Simulation summary

GGA-PBEsol run on Pt2Al3 (P-3m1), +1.5% biaxial strain in the (0001) plane (remark: doubtful) finished: ωp ∥ c = 4.354 eV